Formula  Space group  System  Functional  Remark  Result
Zn3MgS4  Pmm2  In on the Mg site, sublattice concentration 1/4  OFR2  -  net spin moment of the cell 0.926 μB; largest spin moment on one atom 0.264 μB
RhInF6  C2/m  -  HSE06+D3  doubtful  hole mass (harmonic mean over directions) 7.636 m_e
Ti5VGa6  Immm  neutral Ga-on-Ti antisite (site 2 of 3), 36-atom cell, from the pure elements  DFT-PBEsol  -  formation energy 0.77 eV
MoRuCoSi3  R3m  Al substituting for Si (next to 4 Co and 6 Si), 1 in 18  r2SCAN+rVV10  -  density of states within about 0.4 eV of the Fermi level 0.348 states/eV per atom
Li2KSb(010) surface  Pmmn  thickness t = 14.0 Å  r2SCAN+rVV10  -  electron affinity 1.81 eV
ZnPdRhY  F-43m  -  SevenNet-l3i5 (machine-learned potential)  -  bulk modulus 111 GPa
Al3FeSc4(110) surface  P4/mmm  thickness t = 4.5 Å  DFT (r2SCAN)  -  work function 3.10 eV
Ta3AsP2(11-20) surface  P-6m2  thickness t = 5.0 Å  MACE-MPA-0 (machine-learned potential)  -  surface energy 1.76 J/m²
Y2Ir2O7  Fd-3m  In substituting for Ir, 1 in 8  r2SCAN+SOC  -  density of states within about 0.4 eV of the Fermi level 0.376 states/eV per atom
CaZn3Ga  I4mm  (100) surface, 6.3 Å film  HISS  -  density of states within about 0.2 eV of the Fermi level 0.412 states/eV per atom
Pb7S3Se4(110) surface  C2/m  thickness t = 8.3 Å  DFT (LDA)  -  electron affinity 4.03 eV
Bi3Sb3Te8  C2/m  -  AM05  doubtful: it includes the strain energy of another functional's geometry  formation energy -0.12 eV per atom
Rb2GeBr2I2  I4/mmm  -  PET-OMat-S+D3(BJ) (machine-learned potential)  without LO-TO splitting  highest zone-center phonon frequency 95 cm⁻¹
Ga3In5Te4Se4  P3m1  As on the Se site (site 2 of 4), sublattice concentration 1/12  r2SCAN+D3(BJ)-ATM  doubtful: the moment doesn't fit the electron count, so bands are partly filled on this k-mesh  net spin moment of the cell 0.556 μB; largest spin moment on one atom 0.125 μB
Zn3Be2Se5(11-20) surface  R3m  thickness t = 5.8 Å  hybrid DFT (HSE06)  -  ionization potential 6.44 eV
YCs3F6  P-1  -  DD-PBE0  -  calculated widest gap near the Fermi level 11.26 eV; calculated gap between filled and empty levels 11.26 eV
Pb3SeTe2(100) surface  P4/nmm  thickness t = 11.3 Å  SCAN+rVV10  -  electron affinity 4.11 eV
NiRu3Y4(100) surface  I4/mmm  thickness t = 9.5 Å  hybrid DFT (HSE06)  -  work function 3.44 eV
AlRu2Sc3  P4/mmm  -  PET-MAD-S 1.6 (machine-learned potential)  -  lowest optical phonon at the zone centre (negative if imaginary) 106.0 cm⁻¹
Ir4PtAl5  P4/mmm  Ge substituting for Al (next to 8 Ir), 1 in 20  DFT (r2SCAN)  -  substitution energy 2.44 eV
V3Cu  Cmmm  -  PET-MAD-S 1.6 (machine-learned potential)  -  formation energy 0.03 eV per atom
Ca4RhPd3  P4/mmm  neutral Pd vacancy (site 1 of 3), 32-atom cell  DFT (r2SCAN)  -  mean outward shift of the defect site's first shell of neighbours 0.008 Å; largest shift of a host atom 0.034 Å
Sn2Pb2SeTe3  R-3m  neutral H interstitial defect, relative to the pure elements, supercell of 32 atoms  DFT (r2SCAN)  -  formation energy 1.37 eV
BaCuCrS3  P21/m  -  hybrid DFT (HSE06)  doubtful: it includes the strain energy of another functional's geometry  formation energy -1.31 eV per atom